When LaPtAuSi2 (100) (No. 129) (6.5 Å thick) is calculated with SCAN+rVV10, the average DOS within approximately ±0.2 eV of the Fermi level is 0.489 states/eV per atom.

When titanium-site iron (FeTi) (12-fold site) in Ti3B4 (No. 71) (6.67% Fe doping) is calculated with r2SCAN, the average DOS within approximately ±0.4 eV of the Fermi level is 0.367 states/eV per atom, the spin polarization near the Fermi level is 4.06 %, the M_tot per cell is 2.602 μ_B and the largest on-site spin moment is 2.799 μ_B.

We ran r2SCAN on Fe5Ir4 (I4/mmm) (remark: not the ground state) and found that its unit cell dimension a is 7.987 angstrom and its theoretical density is 14.61 g/cm^3.

When MgScNiCu (110) (No. 216) (8.8 Å thick) is calculated with BLYP, the WF is 3.2 eV.

When NbNiSi2 (100) (No. 129) (7.1 Å thick) is calculated with HSE06 (remark: doubtful: it includes the strain energy of another functional's geometry), the surface formation energy is 2.6 J m-2.

We ran HSE06+D3 on Zr2Se3Te (No. 12) and found that its calculated smallest valence-to-conduction band gap at the same k-point is 0.552 eV.

We ran HISS on Ta4CN (010) (No. 12) (6.2 Å thick) (remark: doubtful: it includes the strain energy of another functional's geometry) and found that its surface formation energy is 3.7 J m-2.

When Fe4CoPt3 (No. 12) is calculated with r2SCAN, the average DOS within approximately ±0.4 eV of the Fermi level is 0.713 states/eV per atom, the spin polarization near the Fermi level is -66.13 % and the largest on-site spin moment is 3.248 μ_B.

We ran r2SCAN+rVV10 on rhodium-site silver (AgRh) (12-fold site) in Rh3Al (No. 127) (substitution level 1/24) and found that its average DOS within approximately ±0.4 eV of the Fermi level is 0.771 states/eV per atom.

When AgLiCdSiS4 (No. 82) is calculated with HSE06, the calculated energy band gap is 2.9 eV.

When Te substituting for Cl in a sheet of CaZnAsCl (1 in 8) is calculated with LDA (remark: doubtful: it includes the strain energy of another functional's geometry), the substitution energy is 3.4 eV.

We ran SevenNet-0 (machine-learned potential) on AgZnHgGaS2Se2 (Cm) and found that its compression modulus is 46 GPa.

We ran PBEsol on MnPd3Ga2 (110) (No. 123) (4.4 Å thick) and found that its total magnetic moment per atom is 0.7 μB per atom.

We ran PBEsol on stannite copper cadmium germanium selenide (100) (14.3 Å thick) and found that its surface formation energy is 0.7 J m-2.

We ran HSE06 on a neutral lanthanum-on-yttrium antisite (LaY) (site 1 of 2) in LaY3As4 (No. 65) (32-atom host supercell, chemical potentials taken from the elemental phases) (remark: doubtful: it includes the strain energy of another functional's geometry) and found that its E_form is 0.3 eV.

We ran PBEsol on FeIr2Pd (11-20) (No. 160) (8.1 Å thick) and found that its WF is 4.8 eV.